First-principles data

Formula; Space group; System; Method; Result
AuScO2; R-3m; temperature: 300; r2SCAN; "phonon thermal conductivity κph in the direction where it is highest, from the Boltzmann equation with r2SCAN at 300 K 21.80 W/(m K); isotope-pure κph at T = 300 K, averaged over directions (BTE, r2SCAN) 17.59 W/(m K); proportion of heat-carrying phonon scattering due to four-phonon interactions in an r2SCAN BTE calculation at 300 K 14 %; r2SCAN BTE mean free path Λ50 at 50% thermal conductivity accumulation at 300 K 41.9 nm"
NaGaTi2O2; P-3m1; -; r2SCAN; "calculated density 4.91 g/cc; cohesive energy Ec 5.07 eV atom⁻¹; density of states at the Fermi level 0.363 per eV per atom"
NaBF4; I41/a; -; r2SCAN; ΔE vs. competing phases 17 meV per atom
LiSrIrH6; F-43m; -; r2SCAN; "calculated density 4.97 g/cc; ΔE vs. competing phases -5 meV per atom; cohesive energy Ec 3.35 eV atom⁻¹"
LaScSiH; I4/mmm; -; r2SCAN; atomic volume 19.7 Å^3/atom
Pd3HgPbS2; R-3m; -; phonons alone in PBEsol, at 300 K; electronic mean free path ℓ at T = 300 K 10.6 nm
TaWAl6; P4/mmm; -; LDA; atomic volume 14.9 Å^3/atom
KNa4H4F; I4/m; -; r2SCAN+rVV10; magnetization M 0.00 μB/atom
Rb2NaTlF6; Fm-3m; -; r2SCAN; "calculated density 5.01 g/cc; ΔE vs. competing phases -26 meV per atom; cohesive energy Ec 3.67 eV atom⁻¹"
ZnAlSbS; R3m; -; an independent-particle absorption spectrum (r2SCAN+rVV10, shifted to HSE06's gap); "birefringence at 589 nm 0.083; refractive index at 589 nm 3.00; theoretical blueshift of the optical absorption onset from the electronic band gap 1.36 eV"
Cs2I3Br; C2/m; -; r2SCAN+rVV10; εs 8.2
HgTiO3; R3c; -; r2SCAN; "maximum electromechanical coupling coefficient k_t² 27.3 %; maximum longitudinal piezoelectric strain coefficient 61.7 pC/N; largest e33 over all crystal orientations 7.04 C/m²; maximum e31,f 6.31 C/m²; piezoelectric voltage coefficient g33 along the direction of its maximum 57.1 mV m/N; maximum energy harvesting figure of merit e31,f²/ε 37.5 GPa"